First-principles data

At the RPBE level, Hf3GeO8 (P4/mmm) shows a calculated smallest valence-to-conduction band gap at the same k-point of 0.202 eV.

According to HSE06 hybrid DFT, SiWO5 (Pm) has a calculated smallest valence-to-conduction band gap at the same k-point of 4.058 eV.